Simulation summary

Task: estimate the r2SCAN+rVV10 result for Ag2CuIBr2 in No. 36.
Answer: hole mass (along c) 1.5 m_e, hole mass (along b) 2.0 m_e and hole mass (along a) 2.8 m_e

Q: What does r2SCAN give for CaTeO4 in Pbcn?
A: The hole mass (along a) is 2.6 m_e, the hole mass (along c) is 5.6 m_e and the hole mass (along b) is 46 m_e.

Q: What does r2SCAN+U+rVV10 give for NaMnBr4 in No. 15?
A: The hole mass (at 13° from c) is 1.7 m_e, the hole mass (along b) is 4.5 m_e and the hole mass (at 13° from the normal to the bc plane) is 12 m_e.

Q: What does r2SCAN give for parakeldyshite (Na2ZrSi2O7) in No. 2?
A: The hole mass (at 14° from [11−1]) is 2.3 m_e, the hole mass (at 18° from a) is 3.4 m_e and the hole mass (at 20° from b) is 13 m_e.